{"formula": "PtAu", "sg": "P4/mmm", "xc": "PBEsol", "density [g/cm³]": 20.47, "mean distance to the nearest neighbour [Å]": 2.801, "mean distance from Pt to its 12 nearest neighbours [Å]": 2.823, "mean distance from Au to its 12 nearest neighbours [Å]": 2.823}
{"formula": "Cd3PbSn2S6", "sg": "Pm", "xc": "PBE", "density [g/cm³]": 5.732, "mean distance to the nearest neighbour [Å]": 2.738, "lattice constant a [Å]": 7.040, "lattice constant b [Å]": 4.040, "lattice constant c [Å]": 9.923, "β of the conventional cell [°]": 90.13}